Simulation summary

Formula & Symmetry & Case & Functional & Specific surface energy [J m⁻²] \\
\hline
Y2MgCu2 & P4/mbm & (310) surface & r²SCAN & 1.20 \\
TiSnO$_{4}$ (1 3 0) surface & Cmmm & - & r2SCAN+U & 1.34 \\
Ca2SnO4 & Pbca & (110) surface & r²SCAN & 1.25 \\
HfBe$_{2}$ (10-11) surface & P6/mmm & - & r2SCAN+rVV10 & 2.29 \\